Calculated properties

[r2SCAN+rVV10] Cu3BiS4 (space group I-42m): density of states within about 0.4 eV of the Fermi energy = 0.576 states/eV per atom